According to PET-OMAD-S (machine-learned potential), Au₂AgSn (P6̄m2) has a c11 of 85.13 GPa, a c12 of 88.37 GPa, a c13 of 76.20 GPa, a c33 of 159.5 GPa and a c44 of 29.83 GPa.